{"formula": "Y2ScAg3S6", "sg": "P31m, #157", "xc": "r2SCAN", "directional harmonic mean hole mass ⟨1/m_h*⟩⁻¹ [m_0]": 0.873, "Voigt–Reuss–Hill shear modulus [GPa]": 17.97, "VRH Young's modulus [GPa]": 49.54, "excess enthalpy over a mechanical mixture of P3m1 YAgS2 and P3m1 ScAgS2 [meV per atom]": 7.112, "VRH Poisson's ratio": 0.378, "polycrystalline longitudinal elastic wave velocity v_l [km s⁻¹]": 4.493}